DFT results

Within HSE06 hybrid DFT, an O vacancy near the interface of amorphous Al2O3 on amorphous SiO2 (0.1 Å into the amorphous SiO2 from interface 2, at a site bonded to 1 Al + 1 Si) (remark: one site in one model; a metastable level; includes a wider rearrangement of the stack; not converged with the cell's size; this method missed its lab check) is found to have a transition level above valence band of amorphous Al2O3 (+1/0) of 1.49 eV, a transition level below conduction band of amorphous Al2O3 (+1/0) of 3.95 eV, a transition level above valence band of amorphous SiO2 (+1/0) of 1.97 eV and a transition level below conduction band of amorphous SiO2 (+1/0) of 5.50 eV.